Simulation summary

[r2SCAN shifted to the HSE06 gap] AgAuF₃ in P2₁/c: long-wavelength refractive index = 2.25, ion-clamped dielectric constant = 5.07, index of refraction at 589 nm = 2.74, birefringence Δn at long wavelengths = 0.306, refractive-index anisotropy at 589 nm = 0.582, photon energy hν at the 1 per micron onset of direct absorption = 2.26 eV
[r2SCAN+U shifted to the HSE06 gap] usovite-type Ba₂CaMnFe₂F₁₄: long-wavelength refractive index = 1.58, ion-clamped dielectric constant = 2.48, index of refraction at 589 nm = 1.61, birefringence Δn at long wavelengths = 0.027, refractive-index anisotropy at 589 nm = 0.057, photon energy hν at the 1 per micron onset of direct absorption = 2.74 eV
[r2SCAN+rVV10 shifted to the HSE06 gap] SbAsO4 in P21/m: long-wavelength refractive index = 1.96, ion-clamped dielectric constant = 3.83, index of refraction at 589 nm = 2.01, birefringence Δn at long wavelengths = 0.160, refractive-index anisotropy at 589 nm = 0.184, Vd = 27
[r2SCAN+rVV10 shifted to the HSE06 gap] KLa₅C₂Cl₁₀ in P2₁/c: long-wavelength refractive index = 2.09, ion-clamped dielectric constant = 4.37, index of refraction at 589 nm = 2.26, birefringence Δn at long wavelengths = 0.209, refractive-index anisotropy at 589 nm = 0.359, Vd = 5.3
[r2SCAN shifted to the HSE06 gap] ZnIn2GeN4 in I-42m: long-wavelength refractive index = 2.47, ion-clamped dielectric constant = 6.10, index of refraction at 589 nm = 2.63, birefringence Δn at long wavelengths = 0.006, refractive-index anisotropy at 589 nm = 0.081, photon energy hν at the 1 per micron onset of direct absorption = 1.56 eV
[r2SCAN shifted to the HSE06 gap] copper silver selenide (AgCuSe) in Cmcm: long-wavelength refractive index = 3.25, ion-clamped dielectric constant = 10.5, index of refraction at 589 nm = 3.33, birefringence Δn at long wavelengths = 0.681, refractive-index anisotropy at 589 nm = 0.436, photon energy hν at the 1 per micron onset of direct absorption = 1.09 eV
[r2SCAN+rVV10 shifted to the HSE06 gap] C₁₄H₂₄O₂ in P2₁: long-wavelength refractive index = 1.62, ion-clamped dielectric constant = 2.62, index of refraction at 589 nm = 1.63, birefringence Δn at long wavelengths = 0.028, refractive-index anisotropy at 589 nm = 0.030, Vd = 66
[r2SCAN+rVV10 shifted to the HSE06 gap] cesium tin iodide (CsSnI₃) in Pnma: long-wavelength refractive index = 2.58, ion-clamped dielectric constant = 6.65, index of refraction at 589 nm = 3.07, birefringence Δn at long wavelengths = 0.138, refractive-index anisotropy at 589 nm = 0.279, photon energy hν at the 1 per micron onset of direct absorption = 1.12 eV
[r2SCAN+U shifted to the HSE06 gap] SrCdMn₂F₈ in Cmmm: long-wavelength refractive index = 1.48, ion-clamped dielectric constant = 2.20, index of refraction at 589 nm = 1.49, birefringence Δn at long wavelengths = 0.024, refractive-index anisotropy at 589 nm = 0.024, Vd = 65
[r2SCAN shifted to the HSE06 gap] LiCa₂YSe₄ in P2/m: long-wavelength refractive index = 2.35, ion-clamped dielectric constant = 5.54, index of refraction at 589 nm = 2.50, birefringence Δn at long wavelengths = 0.066, refractive-index anisotropy at 589 nm = 0.084, photon energy hν at the 1 per micron onset of direct absorption = 3.37 eV
[r2SCAN+U shifted to the HSE06 gap] K₂SrUCl₈ in P2/m: long-wavelength refractive index = 1.61, ion-clamped dielectric constant = 2.59, index of refraction at 589 nm = 1.63, birefringence Δn at long wavelengths = 0.045, refractive-index anisotropy at 589 nm = 0.049, Vd = 36
[r2SCAN+rVV10 shifted to the HSE06 gap] RbTl₂HoCl₆ in R3: long-wavelength refractive index = 1.80, ion-clamped dielectric constant = 3.24, index of refraction at 589 nm = 1.84, birefringence Δn at long wavelengths = 0.028, refractive-index anisotropy at 589 nm = 0.031, Vd = 29
[r2SCAN shifted to the HSE06 gap] Y₃Si₃O₁₀F in P2₁/c: long-wavelength refractive index = 1.71, ion-clamped dielectric constant = 2.94, index of refraction at 589 nm = 1.73, birefringence Δn at long wavelengths = 0.032, refractive-index anisotropy at 589 nm = 0.034, Vd = 67
[r2SCAN+rVV10 shifted to the HSE06 gap] CsAlP2S7 in C2: long-wavelength refractive index = 2.18, ion-clamped dielectric constant = 4.76, index of refraction at 589 nm = 2.27, birefringence Δn at long wavelengths = 0.149, refractive-index anisotropy at 589 nm = 0.185, Vd = 19
[r2SCAN+rVV10 shifted to the HSE06 gap] Cs₂Cu₂USe₄ in C2/m: long-wavelength refractive index = 2.48, ion-clamped dielectric constant = 6.13, index of refraction at 589 nm = 2.87, birefringence Δn at long wavelengths = 0.324, refractive-index anisotropy at 589 nm = 0.671, photon energy hν at the 1 per micron onset of direct absorption = 2.21 eV
[r2SCAN shifted to the HSE06 gap] EuSiF₆ in R3̄m: long-wavelength refractive index = 1.49, ion-clamped dielectric constant = 2.22, index of refraction at 589 nm = 1.50, birefringence Δn at long wavelengths = 0.017, refractive-index anisotropy at 589 nm = 0.017, Vd = 70
[r2SCAN+rVV10 shifted to the HSE06 gap] Pb₂SnCl₆ in P4₂/mnm: long-wavelength refractive index = 2.04, ion-clamped dielectric constant = 4.17, index of refraction at 589 nm = 2.14, birefringence Δn at long wavelengths = 0.008, refractive-index anisotropy at 589 nm = 0.012, Vd = 14
[r2SCAN shifted to the HSE06 gap] GeF₃ in Fm3̄m: long-wavelength refractive index = 1.53, ion-clamped dielectric constant = 2.34, index of refraction at 589 nm = 1.55, Vd = 33, photon energy hν at the 1 per micron onset of direct absorption = 5.81 eV, calculated E_onset − Eg = 0.65 eV
[r2SCAN shifted to the HSE06 gap] K₂CdAu₄S₄ in Ibam: long-wavelength refractive index = 2.38, ion-clamped dielectric constant = 5.67, index of refraction at 589 nm = 2.53, birefringence Δn at long wavelengths = 0.093, refractive-index anisotropy at 589 nm = 0.118, Vd = 12
[r2SCAN+U shifted to the HSE06 gap] Ba₄FeTaO₈ in Cmmm: long-wavelength refractive index = 2.05, ion-clamped dielectric constant = 4.19, index of refraction at 589 nm = 2.10, birefringence Δn at long wavelengths = 0.043, refractive-index anisotropy at 589 nm = 0.053, Vd = 25
[r2SCAN+U shifted to the HSE06 gap] Li6NiFe(CO3)2(PO4)2 in Pm: long-wavelength refractive index = 1.65, ion-clamped dielectric constant = 2.72, index of refraction at 589 nm = 1.67, birefringence Δn at long wavelengths = 0.090, refractive-index anisotropy at 589 nm = 0.095, Vd = 56
[r2SCAN+rVV10 shifted to the HSE06 gap] SrSAt in C2/m: long-wavelength refractive index = 2.10, ion-clamped dielectric constant = 4.42, index of refraction at 589 nm = 2.20, birefringence Δn at long wavelengths = 0.296, refractive-index anisotropy at 589 nm = 0.395, Vd = 14
[r2SCAN shifted to the HSE06 gap] In6WO12 in R-3: long-wavelength refractive index = 2.12, ion-clamped dielectric constant = 4.50, index of refraction at 589 nm = 2.19, birefringence Δn at long wavelengths = 0.049, refractive-index anisotropy at 589 nm = 0.056, Vd = 21
[r2SCAN shifted to the HSE06 gap] Rb₂(H₃PO₄)(SeO₄) in Pc: long-wavelength refractive index = 1.54, ion-clamped dielectric constant = 2.38, index of refraction at 589 nm = 1.56, birefringence Δn at long wavelengths = 0.038, refractive-index anisotropy at 589 nm = 0.039, Vd = 70